Computed values

crystal	case	method	remark	result
reaction Ni(tmeda)Cl2* → NiCl2* + tmeda* on Ni/Si-terminated NiSi(111)	tmeda: tetramethylethylenediamine	r²SCAN+rVV10//rev-vdW-DF2	the same calculation in rev-vdW-DF2 missed its lab check; may be bound too weakly, as this method favours another spin; the path may rise further; it probably has a faster way to split; only an estimate, as no saddle converged	barrier height from the adsorbed reactant to the transition state 0.39 eV; transition-state energy relative to the gas-phase reactant -1.78 eV
the reaction N2O* → N2* + O* on Ru(0001) precovered with 1.9 (EtCp) per nm²	1.59 nm² cell	RPBE//rev-vdW-DF2	the barrier may be too high, as the path starts above the reactants' lowest state; the saddle has no imaginary mode on a rigid slab; the saddle is mainly another motion than the bond's breaking	barrier height from the adsorbed reactant to the transition state 0.63 eV; ETS − E(separately adsorbed products) 3.23 eV; transition-state energy relative to the gas-phase reactant 0.55 eV
C–N bond cleavage in chemisorbed CN, leaving C and N adatoms on Rh(111)	-	rev-vdW-DF2	this method missed its lab check	barrier height from the adsorbed reactant to the transition state 1.40 eV
dissociation of adsorbed SiHF2 into adsorbed SiHF and F on Mo(110)	-	RPBE//rev-vdW-DF2	-	barrier height from the adsorbed reactant to the transition state 0.59 eV